{"compound": "hexagonal WTaTe4", "space_group": "P-6m2, #187", "system": "Sb(Te) (next to 3 Ta), doped with 25% antimony", "method": "optB88-vdW", "remark": "doubtful: the average over energy may be far from the value at the Fermi level itself, and can even change the other way", "electronic DOS in a window of about ±0.4 eV centered on the Fermi energy [states/eV per atom]": 0.509}
{"compound": "(11-20)-oriented rhombohedral AlInPSb surface", "space_group": "R3m, #160", "system": "4.3-Å-thick slab", "method": "HSE06@PBE", "calculated E_g [eV]": 2.30}
{"compound": "tetragonal AlInSb2", "space_group": "P-4m2, #115", "method": "DFT-PBEsol", "calculated E_g [eV]": 0.48}
{"compound": "(11-20)-oriented rhombohedral ZnScInO4 surface", "space_group": "R3m, #160", "system": "8.5-Å-thick slab", "method": "PBE0", "calculated E_g [eV]": 4.19}
{"compound": "beta-mercury sulfide", "method": "PBE+D3", "remark": "doubtful: it includes the strain energy of another functional's geometry", "ΔH_f [eV/atom]": -0.23, "experimental value": "formation enthalpy -53.6 kJ/mol (metacinnabar, 298 K)"}
{"compound": "CdCl2-type cobalt chloride", "system": "sheet, number of layers: 3", "method": "rev-vdW-DF2", "remark": "doubtful: the run may have ended in a false, metastable or unconverged electronic or spin state", "ionization energy [eV]": 6.39}
{"compound": "LiAg2NbS4", "space_group": "P-42m", "method": "DFT-PBEsol", "remark": "doubtful", "orientationally averaged effective hole mass (harmonic average) [m0]": 0.792}
{"compound": "orthorhombic SnGa4SiO10", "space_group": "Amm2, #38", "system": "N(O) (site 2 of 6), doped with 10% nitrogen", "method": "HSE06@PBE", "remark": "doubtful", "calculated maximum bandgap in the neighbourhood of the Fermi energy [eV]": 1.710}
{"compound": "rhombohedral Al2Ru4NbTi", "space_group": "R-3m, #166", "system": "Nb(Ti)^{×}, calculated in a cell of 32 atoms", "method": "DFT-r2SCAN", "average outward movement of the atoms coordinating the defect site [angstrom]": 0.007, "maximum atomic displacement in the host lattice [angstrom]": 0.020}
{"compound": "monoclinic InSbSeTe2", "space_group": "Pm, #6", "method": "DFT-r2SCAN", "remark": "doubtful: it includes the strain energy of another functional's geometry", "ΔH_f [eV/atom]": -0.32}
{"compound": "cubic TiZr3C4", "space_group": "Pm-3m, #221", "method": "DFT-r2SCAN", "electronic DOS in a window of about ±0.4 eV centered on the Fermi energy [states/eV per atom]": 0.140}
{"compound": "delafossite PdCoO2", "space_group": "R-3m", "method": "DFT-PBEsol", "remark": "doubtful: it includes the strain energy of another functional's geometry", "ΔH_f [eV/atom]": -0.93}
{"compound": "GaB2N3", "space_group": "Imm2", "system": "(100) surface, 4.1 Å film", "method": "HSE06@PBE", "ionization energy [eV]": 6.55}
{"compound": "(100)-oriented orthorhombic La4N2Se3 surface", "space_group": "Pnnm, #58", "system": "7.2-Å-thick slab", "method": "HSEsol", "calculated smallest valence-to-conduction band gap at the same k-point [eV]": 2.189}
{"compound": "(11-20)-oriented rhombohedral BeK4PAs surface", "space_group": "R3m, #160", "system": "11.3-Å-thick slab", "method": "DFT-PBE", "electron affinity (EA) [eV]": 2.13}
{"compound": "diamond (carbon)", "system": "P(C), 1/54 substitution", "method": "DFT-PBE", "lattice constant a [angstrom]": 3.607, "mean distance between the dopant and its 4 nearest neighbours [angstrom]": 1.706, "lattice volume change on a per-atom basis [%]": 2.808}
{"compound": "(11-20)-oriented δ′-niobium nitride surface", "system": "9.0-Å-thick slab", "method": "vdW-DF-cx", "electron work function [eV]": 3.71, "experimental value": "NbN (phase not stated): work function 3.92 eV"}
{"compound": "(11-20)-oriented rhombohedral CaSrSTe surface", "space_group": "R3m, #160", "system": "11.0-Å-thick slab", "method": "DFT-HSE06", "ionization energy [eV]": 4.71}
{"compound": "tetragonal Ni3Co4Fe", "space_group": "P-4m2, #115", "system": "Fe(Ni)^{×} (next to 4 Co, 4 Fe and 4 Ni), calculated in a cell of 32 atoms", "method": "DFT-PBEsol", "average outward movement of the atoms coordinating the defect site [angstrom]": 0.005, "maximum atomic displacement in the host lattice [angstrom]": 0.014}
{"compound": "monoclinic Sn2S3Se", "space_group": "Cm, #8", "system": "S(Se)^{×} (site 2 of 2), calculated in a cell of 24 atoms", "method": "r2SCAN+D3(BJ)", "average outward movement of the atoms coordinating the defect site [angstrom]": -0.021, "maximum atomic displacement in the host lattice [angstrom]": 0.027}
{"compound": "trigonal SnSi4C5", "space_group": "P3m1, #156", "system": "Va(Sn)^{×}, 40-atom host supercell, chemical potentials taken from the elemental phases", "method": "revPBE+D3(BJ)", "remark": "doubtful: it includes the strain energy of another functional's geometry", "formation enthalpy [eV]": 4.12}
{"compound": "(11-20)-oriented trigonal AlGaAsSb surface", "space_group": "P3m1, #156", "system": "4.2-Å-thick slab", "method": "HSE06@PBE", "calculated E_g [eV]": 2.24}
{"compound": "Y2ScInN4", "space_group": "R-3m", "system": "(11-20) surface, 5.0 Å film", "method": "HSEsol", "calculated E_g [eV]": 1.10}
{"compound": "rhodium (Rh)", "method": "PW91", "electronic DOS in a window of about ±0.2 eV centered on the Fermi energy [states/eV per atom]": 1.286, "mean carrier speed at the Fermi energy [10⁵ m/s]": 6.168}
{"compound": "(100)-oriented tetragonal In3P2Sb surface", "space_group": "I-4m2, #119", "system": "6.5-Å-thick slab", "method": "DFT-PBEsol", "remark": "doubtful: the gap is so narrow that the bands may be crossed or inverted", "calculated smallest valence-to-conduction band gap at the same k-point [eV]": 0.647}
{"compound": "Si2N2O", "space_group": "Cmc21", "system": "(110) surface, 18.8 Å film", "method": "PBE+D4", "remark": "doubtful: it includes the strain energy of another functional's geometry", "surface formation energy [J m-2]": 2.06}
{"compound": "rhombohedral AlGaSb2", "space_group": "R3m, #160", "method": "DFT (LDA)", "volume [Å^3/atom]": 28.1}
{"compound": "Rh3Ni2", "space_group": "C2/m", "system": "(100) surface, 11.3 Å film", "method": "DFT-PBE", "average nearest-neighbor distance [angstrom]": 2.547, "film thickness (nucleus to nucleus) [angstrom]": 10.21, "shortest interatomic contact [angstrom]": 2.506}
{"compound": "In3Ga3Sb5As", "space_group": "Cm", "method": "PET-MAD-S 1.6 (machine-learned potential)", "longitudinal wave velocity of the polycrystalline aggregate [km s⁻¹]": 3.782, "S-wave velocity of the polycrystalline material [km s⁻¹]": 2.111, "Debye temperature from elastic constants [K]": 223.2}
{"compound": "MgAg2Al", "space_group": "Fm-3m", "system": "(110) surface, 9.2 Å film", "method": "DFT-PBE", "calculated E_g [eV]": 0.00}
{"compound": "MoWSi4", "space_group": "Cmmm", "method": "SCAN", "electronic DOS in a window of about ±0.4 eV centered on the Fermi energy [states/eV per atom]": 0.096}
{"compound": "Ni3Mn", "system": "(111) film, ~8 Å thick, outermost Ni replaced by Pt", "method": "DFT-PBEsol", "calculated E_g [eV]": 0.00}